At the DD-r2SCANH level, Cd4Zn2SeTe5 (P1) shows a theoretical widest gap in the density of states around EF of 1.615 eV and a theoretical ε(lowest unoccupied) − ε(highest occupied) of 1.615 eV.
At the rVV10 level, rhombohedral Sr2SeBr2 (R-3m) shows a formation energy per atom of -2.28 eV/atom.
According to r2SCAN+D3(BJ), the point defect Sb_S (site 6 of 8) in trigonal Ta2WVS8 (P3m1) (1 out of 24) has a ΔE_sub of 2.83 eV.
At the HSE level, the (100) surface plane of tetragonal SrCa2Pd2 (P4/mbm) (15.8 Å thin film) (remark: doubtful: it includes the strain energy of another functional's geometry) shows a surface energy σ of 0.63 J/m^2.
According to GGA-PBEsol, the (111) surface plane of cubic Sc6Al2O (Fm-3m) (15.2 Å thin film) has a vacuum work function of 3.89 eV.
According to HISS, the (11-20) surface of FeCo3 (R-3m) (3.7 Å film) has a total magnetic moment per atom of 2.25 Bohr magnetons per atom.
At the HSE level, Te substituting for Mg in karrooite (MgTi2O5) (Cmcm) (1 in 6) shows a theoretical widest gap in the density of states around EF of 2.658 eV, a theoretical ε(lowest unoccupied) − ε(highest occupied) of 0.231 eV, a net μ_spin per cell of 2 Bohr magnetons and a maximum local spin moment of 0.349 Bohr magnetons. Experimentally, undoped MgTi2O5 (pseudobrookite, Cmcm) has a band gap of 3.4 eV.
According to GGA-PBEsol, the (100) surface plane of rutile-type iridium dioxide (4.5 Å thin film) has a surface energy σ of 2.11 J/m^2.
According to r²SCAN, the (110) surface plane of tetragonal Y2ScZn (P4mm) (7.3 Å thin film) has a vacuum work function of 3.06 eV.
According to LDA, tetragonal FePt2Ni (I-4m2) (remark: doubtful: it includes the strain energy of another functional's geometry) has a formation energy per atom of -0.08 eV/atom.
According to r²SCAN, a nanosheet of monoclinic Al2Se5 (C2/m) (layer count 2) has an electron affinity (EA) of 3.84 eV.
At the r2SCAN+D3(BJ)-ATM level, Cs2RbNbOF5 (I4mm) shows a formation energy per atom of -3.04 eV/atom.
At the r²SCAN level, the (010) surface plane of orthorhombic ordered Mg0.5Hg0.5S (Pna21) (12.2 Å thin film) shows an electron affinity (EA) of 4.15 eV.
At the r²SCAN level, the (100) surface of V8Mo3 (C2/m) (10.7 Å film) shows a surface energy σ of 3.03 J/m^2.
According to HSE, pyrite-type lead(IV) oxide has a theoretical band-gap energy of 0.00 eV. As measured, PbO2 (β, P42/mnm) has an optical gap of 1.7 eV.
At the r2SCAN-L level, tetragonal iron trialuminide (P42/mnm) shows a median optical excitation energy of 2.802 eV.
At the MACE-MPA-0+D3(BJ) (machine-learned potential) level, the point defect Si_P (site 3 of 4) in rhombohedral ordered In0.625Ga0.375P0.5As0.5 (R3m) (1 out of 12) shows a ΔE_sub of 1.27 eV.
According to GGA-PBEsol, a neutral H interstitial in KNa2YI6 (R3) (30-atom cell) has a net μ_spin per cell of 1 Bohr magnetons and a maximum local spin moment of 0.135 Bohr magnetons.
At the r²SCAN level, the point defect K_Cs in triclinic CsSnTe2S (P-1) (x_K = 25%) shows a unit-cell edge length a of 7.419 Å, a lattice parameter b of 8.060 Å, a lattice parameter c of 8.079 Å, a ⟨dNN⟩ (dopant site, 2-fold coordination) of 3.269 Å and a change in cell volume per atom of -1.461 %.
At the r²SCAN level, the (110) surface plane of tetragonal Y2CoAg (P4/mmm) (4.7 Å thin film) shows a total magnetic moment per atom of 0.20 Bohr magnetons per atom.
According to HSE, the point defect In_Fe (15-fold site) in xifengite (Fe5Si3) (1 out of 20) has a ΔE_sub of 2.00 eV.
According to HISS+SOC, the (010) surface of PbGe2F6 (C2/m) (13.9 Å film) (remark: doubtful: it includes the strain energy of another functional's geometry) has a surface energy σ of -0.02 J/m^2.
According to LDA, the neutral point defect Mn_Te in rhombohedral MnNiSTe (R3m) (supercell of 28 atoms) has a density of electronic states g(E) within roughly 0.4 eV on either side of the Fermi level of 0.631 states/eV per atom, a near-EF spin polarization of 30.85 %, a net μ_spin per cell of 29.34 Bohr magnetons and a maximum local spin moment of 3.980 Bohr magnetons.
According to optB88-vdW, the (110) surface plane of tetragonal Ir4Rh (I4/m) (12.8 Å thin film) has a density of electronic states g(E) within roughly 0.2 eV on either side of the Fermi level of 1.195 states/eV per atom.
At the HSE level, the (100) surface of Mo4Cr3 (I4/mmm) (4.5 Å film) (remark: doubtful: it includes the strain energy of another functional's geometry) shows a surface energy σ of 3.50 J/m^2.
At the HSE level, triclinic ordered Zn0.5Cd0.5SnAs2 (P1) shows a theoretical band-gap energy of 0.46 eV.
According to GGA-PBEsol, the point defect Cd_In (site 3 of 3) in tetragonal Ba2Mg3In4Al (P-4m2) (1 out of 16) has a density of electronic states g(E) within roughly 0.4 eV on either side of the Fermi level of 0.457 states/eV per atom.
At the MACE-MPA-0 (machine-learned potential) level, tetragonal MgSc2Pd3 (P4/mmm) shows a softest optical mode frequency at q = 0 (negative if unstable) of 77.20 cm⁻¹.
At the TM level, orthorhombic SrPd2Sb (Pnma) shows a density of electronic states g(E) within roughly 0.4 eV on either side of the Fermi level of 0.334 states/eV per atom.
At the PBEsol+D3(BJ) level, the (010) surface plane of orthorhombic caesium selenide (Fdd2) (19.2 Å thin film) (remark: doubtful: it includes the strain energy of another functional's geometry) shows a surface energy σ of 0.24 J/m^2.
At the TPSS level, the neutral point defect H_i in orthorhombic HfSnGe2O8 (Imm2) (36-atom supercell, referenced to the pure elements) (remark: doubtful: it includes the strain energy of another functional's geometry) shows a formation enthalpy of 1.29 eV.
According to HSE, orthorhombic K2AgAuZrTe4 (C222) has a formation energy per atom of -0.88 eV/atom.